DFT results

CoPO4 [Cc]
functional: r2SCAN+U+rVV10
density: 2.88 g/cm^3
decomposition energy ΔE_d (compound minus competing phases): 104 meV atom⁻¹